Computed values

Crystal, Case, Theory, Remark, Result
amorphous Ta2O5 surface bearing 4.7 OH groups per nm², "reaction Mo(PhEt)2 → Mo(PhEt)* + PhEt (Mo(PhEt)2 = bis(ethylbenzene)molybdenum), cell footprint 1.27 nm², gas pressure set to 10 Pa", transition-state theory on r2SCAN+rVV10, "this method missed its lab check on sticking probabilities; a lower path may exist; crowded by its periodic images; from a constrained structure, not a true saddle; one patch of a glass that a learned potential made; the slab has a lower form; with estimated vibrations", log10 of the prefactor of the reaction from the adsorbed state in s⁻¹ (250 °C) 12.5; log10 of the rate constant of the reaction from the adsorbed state in s⁻¹ (250 °C) -11.7
isolated system of one neutral aluminum atom and one neutral xenon atom, "lowest potential curve found, separated-atom asymptote set to zero", scalar-relativistic MP2, not checked against measurements, interaction energy (3.25 Å apart) 0.034 eV; interaction energy (3.5 Å apart) -0.020 eV